r2SCAN run on Pd3Pt4Zn (space group C2/m) finished: CIE 1976 lightness = 87, a* value = 0.00, CIELAB b* (+ yellow, − blue) = 5, chroma (C*ab) = 5
r²SCAN+rVV10 run on orthorhombic calcium borohydride diammoniate (space group Pbcn) finished: stiffness coefficient c44 = 12.1 GPa, stiffness coefficient c55 = 6.6 GPa, stiffness coefficient c66 = 10.7 GPa
r2SCAN run on orthorhombic lithium copper vanadate finished: E_f = -2.0 eV per atom
r2SCAN run on hexagonal Ir₂HfBa₃O₉ (space group P6₃/mmc) finished: mean Bader basin volume V_Bader of Ba = 21.6 Å^3, mean Bader basin volume V_Bader of Hf = 9.7 Å^3, mean Bader basin volume V_Bader of Ir = 11.6 Å^3, mean Bader basin volume V_Bader of O = 12.2 Å^3
r2SCAN run on monoclinic Ga₂Pt₂Pd₃ (space group C2/m) finished: volume per atom = 15 Å^3/atom
HSE06 run on CsRb2MoF6 (space group P21/c) finished: computed lowest direct bandgap = 3.88 eV
r2SCAN run on cubic Zn₃SrTl₄F₁₂ (space group Im3̄m) finished: occupation n_6s per Tl atom = 1.9, normalized first moment of the occupied Tl 6s projected density of states about the VBM = -1.85 eV, occupation n_6p per Tl atom = 0.4, normalized first moment of the occupied Tl 6p projected density of states about the VBM = -2.74 eV, occupation n_3d per Zn atom = 10, normalized first moment of the occupied Zn 3d projected density of states about the VBM = -3.12 eV
r2SCAN run on tetragonal ZnIr₅Hf₄ (space group P4/mmm) finished: reflectivity (450 nm) = 42 %, reflectivity (550 nm) = 41 %, reflectivity (633 nm) = 47 %, reflectivity (650 nm) = 49 %
r²SCAN+rVV10 run on Bi16Te3 (space group R-3m) finished: average Bader charge of Bi = 0.10 e, average Bader charge of Te = -0.54 e
r2SCAN run on tetragonal Ga₂ZnAgSr (space group I4̄m2) finished: real permittivity ε′ at 633 nm = -4.4, optical dielectric constant (imaginary part, 633 nm) = 17
r2SCAN run on triclinic AgSiF₆ (space group P1̄) finished: average spin moment ms per Ag site including the moments it induces = 1 Bohr magnetons
r2SCAN run on Sc2Hf4Ga3N3 (space group C2/c) finished: occupation n_4p per Ga atom = 2.3, EF-referenced center of mass of the occupied Ga 4p partial DOS = -2.52 eV, occupation n_2p per N atom = 4.1, EF-referenced center of mass of the occupied N 2p partial DOS = -5.33 eV
r2SCAN run on monoclinic Lu₂GeO₅ (space group P2₁/c) finished: minimum Ge–O interatomic distance = 1.73 Å, minimum Lu–O interatomic distance = 2.18 Å
r2SCAN run on hexagonal Al₅PtY₃ (space group P6̄2m) finished: mean Bader basin volume V_Bader of Y = 16.4 Å^3, mean Bader basin volume V_Bader of Pt = 35.7 Å^3, mean Bader basin volume V_Bader of Al = 20.0 Å^3
r2SCAN run on Ca2AuAl (space group P21/m) finished: imaginary dielectric function ε2 (interband only) at 0.5 eV = 96, imaginary dielectric function ε2 (interband only) at 0.75 eV = 44, imaginary dielectric function ε2 (interband only) at 1 eV = 24, imaginary dielectric function ε2 (interband only) at 1.25 eV = 16, imaginary dielectric function ε2 (interband only) at 1.5 eV = 14, imaginary dielectric function ε2 (interband only) at 2 eV = 8.0
r2SCAN run on rhombohedral ZnGdPO (space group R3̄m) finished: energy separation to the next valence band of the same spin = 0.00 eV
r²SCAN+rVV10 run on rhombohedral Ca₃BN₂I₃ (space group R32) finished: energy spacing of the two uppermost valence bands = 0.00 eV
HSE06 run on Sr6TeSe5 (space group C2/m) finished: computed lowest direct bandgap = 3.36 eV, computed band-gap energy (incl. SOC) = 2.70 eV, computed spin-orbit-corrected direct band-gap energy = 3.21 eV
r2SCAN run on hexagonal dicobalt germanide finished: plasma energy = 2.68 eV, RMS Fermi velocity = 2.29 ×10⁵ m/s, product of electrical resistivity ρ and carrier mean free path λ = 17.2 ×10⁻¹⁶ Ω m², ħω_p,min = 2.66 eV, highest plasma frequency ωp in any direction = 2.68 eV, figure of merit ρλ along the optimal transport axis = 15.4 ×10⁻¹⁶ Ω m²
r2SCAN run on tetragonal IrW (space group P4/mmm) finished: W-site Vzz = 6.03 ×10²¹ V/m², tungsten electric field gradient (EFG) asymmetry parameter = 0.00
r²SCAN+U run on monoclinic UZnF₆ (space group C2/m) finished: magnetization = 0.17 T
r²SCAN+U run on tetragonal UCs₂I₂Cl₄ (space group I4/mmm) finished: net magnetization = 0.2 μB per atom
r²SCAN+rVV10 run on tetragonal BiBa₂RbO (space group P4/mmm) finished: convex hull distance ΔE_hull = 40 meV atom⁻¹, cohesive energy = 3.79 eV per atom, D_calc = 6.05 g/cc, formation energy with SOC = -1.639 eV per atom
r2SCAN run on trigonal PtCaSbO₆ (space group P3̄1c) finished: stiffness coefficient c11 = 243 GPa, stiffness coefficient c12 = 130 GPa, stiffness coefficient c13 = 70.9 GPa, stiffness coefficient c33 = 106 GPa, stiffness coefficient c44 = 50.8 GPa, stiffness coefficient c15 = 12.2 GPa
r2SCAN run on orthorhombic Rh₅Sc₂B₄ (space group Fmmm) finished: reflectivity (450 nm) = 44 %, reflectivity (550 nm) = 54 %, reflectivity (633 nm) = 57 %, reflectivity (650 nm) = 57 %
r2SCAN run on triclinic IrBaO₄ (space group P1̄) finished: occupation n_5p per Ba atom = 5.9, normalized first moment of the occupied Ba 5p projected density of states about the VBM = -11.62 eV, occupation n_5d per Ir atom = 6.1, normalized first moment of the occupied Ir 5d projected density of states about the VBM = -5.09 eV, occupation n_2p per O atom = 4.9, normalized first moment of the occupied O 2p projected density of states about the VBM = -3.57 eV
r²SCAN+rVV10 run on triclinic Au₂SCl₂ (space group P1̄) finished: mean Bader basin volume V_Bader of Au = 20.9 Å^3, mean Bader basin volume V_Bader of S = 18.1 Å^3, mean Bader basin volume V_Bader of Cl = 25.6 Å^3
HSE06 run on orthorhombic FeNaCsO₃ (space group Cmcm) finished: computed band gap Eg = 1.6 eV
r²SCAN+rVV10 shifted to the HSE06 gap run on C16H12BrN (space group C2) finished: long-wavelength index of refraction = 1.81, electronic part of the relative permittivity (εel) = 3.27, refractive index at a wavelength of 589 nm = 1.86, Δn(λ → ∞) = 0.181, Δn(589 nm) = 0.196, Abbe number Vd = 23
r2SCAN run on orthorhombic IrCa₂Sr (space group Cmcm) finished: average Bader charge of Sr = 1.07 e, average Bader charge of Ca = 0.96 e, average Bader charge of Ir = -2.99 e
r²SCAN+rVV10 run on trigonal Bi₂Sn₂Po₅ (space group P3̄m1) finished: imaginary dielectric function ε2 (interband only) at 3 eV = 7.1, imaginary dielectric function ε2 (interband only) at 5 eV = 1.5
r²SCAN+U shifted to the HSE06 gap run on monoclinic V₃TiO₉ (space group Cc) finished: computed blueshift of the absorption onset from the bandgap = 0.31 eV, direct absorption onset at α = 10 μm⁻¹ = 2.06 eV, direct contribution to the absorption coefficient at 589 nm = 14 per μm, ideal solar cell efficiency η (thickness L = 0.5 μm, direct absorption) = 23.2 %